{"compound": "bare (100) face of TiN", "system": "reaction PC4H10O3* → C4H8 + PH2O3* at a full inhibitor layer of butylphosphonic acid (bound by BuPO3H2 → PC4H10O3* + ½ H2; 5.6 per nm²), supercell area of 1.78 nm²", "method": "RPBE//r2SCAN+rVV10", "remark": "r2SCAN+rVV10 missed its lab check on layers' densities and losses; other bonds change too; the saddle may be that of another motion", "activation energy Ea [eV]": 4.14}
{"compound": "clean (110) facet of W", "system": "reaction MoCl5 → MoCl4* + Cl* at a full inhibitor layer of (3-aminopropyl)triethoxysilane (bound by APTES → SiC7H18NO2* + C2H5O*; 1.3 per nm²), less one molecule per cell,, supercell area of 1.48 nm²", "method": "optB88-vdW//r2SCAN+rVV10", "remark": "not checked against measurements; its electronic state is in doubt", "activation barrier from the adsorbed state [eV]": 0.09}
{"compound": "disordered RuO2 layer on Ru(0001), with 3.8 OH per nm² (a model of ruthenium's native oxide), carrying the product of WF6 → WF5* + F* (with further changes of bonds)", "system": "reaction WF5* + H2 → WHF4* + HF, 1.57 nm² cell", "method": "r2SCAN+rVV10", "remark": "not checked against measurements; one patch of a glass that a learned potential made; the precursor's own reaction is doubtful", "activation barrier from the adsorbed state [eV]": 1.58, "ΔETS (vs. separated reactants) [eV]": 1.48, "E(adsorbed products) − E(separated reactants) [eV]": 1.11, "ΔE_rxn (separated reactants → separated products) [eV]": 1.52, "byproduct desorption energy, E_des [eV]": 0.41}
{"compound": "bare Co(0001)", "system": "reaction Si(nPr)(OMe)3 → Si(nPr)(OMe)2* + OMe* (Si(nPr)(OMe)3 = trimethoxy(propyl)silane), 1.47 nm² cell", "method": "r2SCAN+rVV10", "remark": "this method missed its lab check on barriers; a higher saddle may lie on the way; a lower path may exist", "activation barrier from the adsorbed state [eV]": 0.78, "ΔETS (vs. separated reactants) [eV]": -0.73}
{"compound": "uncovered cubic TaN(100) in a distorted form", "system": "reaction Ru(EtCp)2 → C14H17Ru* + H* (by C-H scission, with the H going to the surface's N; Ru(EtCp)2 = bis(ethylcyclopentadienyl)ruthenium), supercell area of 1.54 nm²", "method": "r2SCAN+rVV10", "remark": "this method missed its lab check on barriers; a structure isn't fully relaxed; the ideal slab's distortion is peculiar to this cell", "activation barrier from the adsorbed state [eV]": 1.34, "ΔETS (vs. separated reactants) [eV]": 0.15}
{"compound": "clean (111) facet of Rh", "system": "reaction MoO2Cl2 → MoOCl2* + O*, supercell area of 0.99 nm²", "method": "RPBE//r2SCAN+rVV10", "remark": "r2SCAN+rVV10 missed its lab check on barriers; its electronic state is in doubt; r2SCAN+rVV10's magnetism here may be an artefact", "activation barrier from the adsorbed state [eV]": 0.98, "ΔETS (vs. separated reactants) [eV]": 0.70}
{"compound": "rutile SnO2(110) terminated by 4.7 terminal and 4.7 bridging OH groups per nm²", "system": "reaction O-H* + RuO4 → O-RuO3(OH)*, supercell area of 1.29 nm²", "method": "optB88-vdW//r2SCAN+rVV10", "remark": "r2SCAN+rVV10 missed its lab check on barriers; sensitive to the slab's thickness", "activation barrier from the adsorbed state [eV]": 1.07, "ΔETS (vs. separated reactants) [eV]": 0.58}
{"compound": "clean (111) facet of Ir", "system": "reaction RuCp2 → Ru(C5H5)* + C5H5* (RuCp2 = bis(cyclopentadienyl)ruthenium), supercell area of 1.02 nm²", "method": "rev-vdW-DF2//r2SCAN+rVV10", "remark": "r2SCAN+rVV10 missed its lab check on barriers; crowded by its periodic images; from a constrained structure, not a true saddle; the adsorbed molecule has a nearly broken bond", "activation barrier from the adsorbed state [eV]": 1.62}
{"compound": "hydroxylated ZrO2(-111) in the monoclinic phase, with 4.5 bridging OH/nm²", "system": "reaction MoO2(acac)2 → MoO2(acac)* + acac* (MoO2(acac)2 = bis(acetylacetonato)dioxomolybdenum), supercell area of 1.33 nm²", "method": "optB88-vdW//r2SCAN+rVV10", "remark": "r2SCAN+rVV10 missed its lab check on barriers; a lower path may exist; includes a rearrangement of the surface; the saddle may be that of another motion", "activation barrier from the adsorbed state [eV]": 0.82}
{"compound": "non-crystalline InGaZnO4 with 6.9 surface OH groups per square nanometer", "system": "reaction HfCp(NMe2)3 → Hf(C5H5)(NMe2)2* + NMe2* (with further changes of bonds; HfCp(NMe2)3 = (cyclopentadienyl)tris(dimethylamido)hafnium), supercell area of 1.16 nm²", "method": "rev-vdW-DF2//r2SCAN+rVV10", "remark": "r2SCAN+rVV10 missed its lab check on barriers; a lower path may exist; crowded by its periodic images; one patch of a glass that a learned potential made; the slab has a lower form", "activation barrier from the adsorbed state [eV]": 1.07, "ΔETS (vs. separated reactants) [eV]": -1.06}
{"compound": "NH2/H-terminated Si(100)-(2×1) (one of each per dimer, all NH2 on the same side of the dimer row)", "system": "reaction Si-H* + HfCp(NMe2)3 → Si-Hf(C5H5)(NMe2)2* + HNMe2 (HfCp(NMe2)3 = (cyclopentadienyl)tris(dimethylamido)hafnium), supercell area of 1.18 nm²", "method": "rev-vdW-DF2//r2SCAN+rVV10", "remark": "r2SCAN+rVV10 missed its lab check on barriers; a lower path may exist", "activation barrier from the adsorbed state [eV]": 0.84, "ΔETS (vs. separated reactants) [eV]": 0.18}
{"compound": "Mo(110), with half a layer of O in threefold hollows (2×1)", "system": "reaction RuCp2 → C10H9Ru* + H* (by C-H scission, on the surface's metal atoms; RuCp2 = bis(cyclopentadienyl)ruthenium), 1.12 nm² cell", "method": "rev-vdW-DF2//r2SCAN+rVV10", "remark": "r2SCAN+rVV10 missed its lab check on barriers", "activation barrier from the adsorbed state [eV]": 0.78, "ΔETS (vs. separated reactants) [eV]": 0.11}
{"compound": "amorphous Si3N4 functionalized with fluorine at 4.3 atoms/nm² and NH at 4.3 groups/nm²", "system": "reaction F* + Hf(OtBu)4 → OtBu* + HfF(OtBu)3 (Hf(OtBu)4 = tetrakis(tert-butoxo)hafnium), supercell area of 1.16 nm²", "method": "optB88-vdW//r2SCAN+rVV10", "remark": "r2SCAN+rVV10 missed its lab check on barriers; crowded by its periodic images; its edge-sharing tetrahedra may be unusually reactive; one patch of a glass that a learned potential made; the slab has a lower form", "activation barrier from the adsorbed state [eV]": 1.28, "ΔETS (vs. separated reactants) [eV]": -0.33}
{"compound": "amorphous MoO3 with 4.1 OH per nm² (a model of molybdenum's native oxide)", "system": "reaction C6H11* + H2O → C6H12O + H* at a full inhibitor layer of 3-hexyne (bound by hexyne + H* → C6H11*; 2.7 per nm²), 1.46 nm² cell", "method": "rev-vdW-DF2//r2SCAN+rVV10", "remark": "r2SCAN+rVV10 missed its lab check on layers' densities and losses; a higher saddle may lie on the way; an unconfirmed saddle; one patch of a glass that a learned potential made", "activation barrier from the adsorbed state [eV]": 1.84, "ΔETS (vs. separated reactants) [eV]": 1.03}
{"compound": "clean (110) facet of Cu", "system": "reaction C4H9S* → C4H9* + S* at a full inhibitor layer of butanethiol (bound by BuSH → C4H9S* + ½ H2; 5.6 per nm²), supercell area of 1.08 nm²", "method": "r2SCAN+rVV10", "remark": "this method missed its lab check on layers' densities and losses; other bonds change too", "activation energy Ea [eV]": 0.99}
{"compound": "alpha-cristobalite SiO2(101) with a surface Cl concentration of 4.9 atoms nm⁻²", "system": "reaction MoOCl4 → MoOCl3* + Cl* (opening one of the surface's Si-O bonds), supercell area of 1.63 nm²", "method": "optB88-vdW//r2SCAN+rVV10", "remark": "r2SCAN+rVV10 missed its lab check on barriers; a lower path may exist", "activation barrier from the adsorbed state [eV]": 3.43, "ΔETS (vs. separated reactants) [eV]": 2.83}